DFT results

When Pt<sub>2</sub>Ga<sub>3</sub> (space group P6<sub>3</sub>/mmc) is calculated with DFT (PBEsol), the formation energy is -0.57 eV/atom.
We ran r²SCAN+rVV10 on SrIn<sub>2</sub>P<sub>2</sub> (space group P6<sub>3</sub>/mmc) and found that its formation energy is -0.78 eV/atom.